## (10-1) Mg<sub>6</sub>SeS<sub>5</sub> surface [C2/m], terminated by Mg<sub>6</sub>SeS<sub>5</sub> over Mg<sub>6</sub>SeS<sub>5</sub>, from the bulk band edges
HSE06 results
E<sub>vac</sub> − E<sub>CBM</sub>: 2.24 eV

## FePS [P2<sub>1</sub>/c], F substituting for S (F<sub>S</sub>), under the most favorable growth conditions for the defect
r2SCAN with HSE06 band edges results
formation energy with the Fermi level at midgap: 2.36 eV